InAgSeS (R$\bar{3}$m), periodic 2/2 multilayer
functional: PET-OMat-S (machine-learned potential)
elastic tensor component C$_{11}$: 103.0 GPa
elastic tensor component C$_{12}$: 47.82 GPa
elastic tensor component C$_{13}$: 43.65 GPa
elastic tensor component C$_{33}$: 86.95 GPa
elastic tensor component C$_{44}$: -14.03 GPa

Cu$_2$Pd$_3$Zn (P$\bar{3}$m1)
functional: SevenNet-l3i5 (machine-learned potential)
elastic tensor component C$_{11}$: 229.4 GPa
elastic tensor component C$_{12}$: 128.6 GPa
elastic tensor component C$_{13}$: 96.72 GPa
elastic tensor component C$_{33}$: 247.8 GPa
elastic tensor component C$_{44}$: 24.68 GPa
frequency of the highest optical mode at Γ in the computed cell: 193.4 cm⁻¹

MnRb$_2$Br$_2$Cl$_2$ (I4/mmm), periodic 1/1 multilayer
functional: LDA
remark: not the ground state
elastic tensor component C$_{11}$: 57.25 GPa
elastic tensor component C$_{12}$: 19.23 GPa
elastic tensor component C$_{13}$: 15.38 GPa
elastic tensor component C$_{33}$: 53.23 GPa
elastic tensor component C$_{44}$: 2.21 GPa
frequency of the highest optical mode at Γ in the computed cell: 249.8 cm⁻¹

NiSrS$_3$ (P6$_3$/mmc)
functional: PBEsol
remark: doubtful: the cell is unstable against strain in DFT
elastic tensor component C$_{11}$: 60.36 GPa
elastic tensor component C$_{12}$: 44.09 GPa
elastic tensor component C$_{13}$: 39.85 GPa
elastic tensor component C$_{33}$: 71.58 GPa
elastic tensor component C$_{44}$: -21.39 GPa

Zr2MnZn (P4/mmm)
functional: SevenNet-l3i5 (machine-learned potential)
elastic tensor component C$_{11}$: 209.7 GPa
elastic tensor component C$_{12}$: 126.0 GPa
elastic tensor component C$_{13}$: 130.5 GPa
elastic tensor component C$_{33}$: 185.8 GPa
elastic tensor component C$_{44}$: -5.71 GPa
frequency of the highest optical mode at Γ in the computed cell: 214.8 cm⁻¹

tetrataenite (FeNi)
functional: HSE06
remark: doubtful: the result may have an error that comes from the set-up or the analysis
elastic tensor component C$_{11}$: 1.95 GPa
elastic tensor component C$_{12}$: 336.2 GPa
elastic tensor component C$_{13}$: 235.4 GPa
elastic tensor component C$_{33}$: 202.7 GPa
elastic tensor component C$_{44}$: -56.70 GPa

Al$_2$NbTi (P4/mmm), periodic 3/3 multilayer
functional: r²SCAN
elastic tensor component C$_{11}$: 284.3 GPa
elastic tensor component C$_{12}$: 50.11 GPa
elastic tensor component C$_{13}$: 90.71 GPa
elastic tensor component C$_{33}$: 213.4 GPa
elastic tensor component C$_{44}$: 121.1 GPa

NiMnPdCo (R$\bar{3}$m), periodic 2/2 multilayer
functional: SevenNet-l3i5 (machine-learned potential)
elastic tensor component C$_{11}$: 380.9 GPa
elastic tensor component C$_{12}$: 254.8 GPa
elastic tensor component C$_{13}$: 198.5 GPa
elastic tensor component C$_{33}$: 550.3 GPa
elastic tensor component C$_{44}$: -1.17 GPa

BiSnTl (P3m1)
functional: PET-OMAD-S (machine-learned potential)
elastic tensor component C$_{11}$: 62.43 GPa
elastic tensor component C$_{12}$: 43.70 GPa
elastic tensor component C$_{13}$: 36.15 GPa
elastic tensor component C$_{33}$: 68.88 GPa
elastic tensor component C$_{44}$: -4.26 GPa
frequency of the highest optical mode at Γ in the computed cell: 88.45 cm⁻¹